compound	symmetry	case	theory	substitution energy [eV]
Ba2CdS3	Pnma	Sr substituting for Ba (10-fold site), 1 in 16	r2SCAN	0.27